DFT results

GAM gives CdAlSbSe in R3m a theoretical largest energy gap near the Fermi level of 0.630 eV and a theoretical E<sub>gap</sub> (HOMO-LUMO) of 0.630 eV. r2SCAN+D3(BJ) gives monoclinic ordered Sn<sub>0.75</sub>Ge<sub>0.25</sub>O<sub>2</sub> in No. 8 a theoretical largest energy gap near the Fermi level of 2.677 eV and a theoretical E<sub>gap</sub> (HOMO-LUMO) of 2.677 eV. HSE06 hybrid DFT gives Al<sub>Zn</sub> in CsP<sub>3</sub>Zn<sub>4</sub> in P4/mmm, no. 123 (1 in 16) a theoretical largest energy gap near the Fermi level of 0.403 eV and a theoretical E<sub>gap</sub> (HOMO-LUMO) of 0.000 eV. LC-ωPBE gives a P substitutional on S in hexagonal YTlSSe in No. 186 (sublattice concentration 1/8) (remark: doubtful) a theoretical largest energy gap near the Fermi level of 4.456 eV, a total spin moment per cell of 1 Bohr magnetons and a largest atomic spin magnetic moment of 0.554 Bohr magnetons. DD-r2SCANH gives rhombohedral Mg<sub>2</sub>HfSnO<sub>6</sub> in No. 146 a theoretical largest energy gap near the Fermi level of 7.039 eV and a theoretical E<sub>gap</sub> (HOMO-LUMO) of 7.039 eV. HSE06 hybrid DFT predicts that a P substitutional on Te (site 1 of 5) in monoclinic MgCd<sub>5</sub>SeTe<sub>5</sub> in No. 6 (sublattice concentration 1/10) (remark: doubtful: the run may have ended in a false, metastable or unconverged electronic or spin state) has a theoretical largest energy gap near the Fermi level of 1.526 eV and a theoretical E<sub>gap</sub> (HOMO-LUMO) of 0.000 eV. PBE0 predicts that Pb substituting for Zn in ZnGeO3 in Pnma (1 in 8) has a theoretical largest energy gap near the Fermi level of 2.660 eV and a theoretical E<sub>gap</sub> (HOMO-LUMO) of 2.660 eV. HSE06 hybrid DFT gives an As substitutional on Si in trigonal Ge<sub>5</sub>Si in No. 157 (25% As substitution) a theoretical largest energy gap near the Fermi level of 0.229 eV and a theoretical E<sub>gap</sub> (HOMO-LUMO) of 0.000 eV. mBEEF gives an As substitutional on Se in rhombohedral ordered MgSe<sub>0.25</sub>Te<sub>0.75</sub> in No. 160 (sublattice concentration 1/4) a theoretical largest energy gap near the Fermi level of 2.330 eV and a theoretical E<sub>gap</sub> (HOMO-LUMO) of 0.458 eV. GGA-PBEsol gives neutral antisite Rb on the Cs sublattice (site 2 of 2) in monoclinic Cs<sub>2</sub>RbInI<sub>4</sub> in No. 10 (32 atoms/cell) a theoretical largest energy gap near the Fermi level of 2.758 eV and a theoretical E<sub>gap</sub> (HOMO-LUMO) of 2.758 eV. HSE06 hybrid DFT predicts that a B substitutional on Al (site 3 of 3) in tetragonal GaAl<sub>5</sub>P<sub>6</sub> in No. 115 (sublattice concentration 1/20) has a theoretical largest energy gap near the Fermi level of 2.173 eV and a theoretical E<sub>gap</sub> (HOMO-LUMO) of 2.173 eV. When In2Ge2O7 (C2/m) is measured, the band gap is 4.43 eV. r2SCAN+D3(BJ) gives cubic In<sub>2</sub>Ge<sub>2</sub>O<sub>7</sub> a theoretical largest energy gap near the Fermi level of 2.141 eV and a theoretical E<sub>gap</sub> (HOMO-LUMO) of 2.141 eV.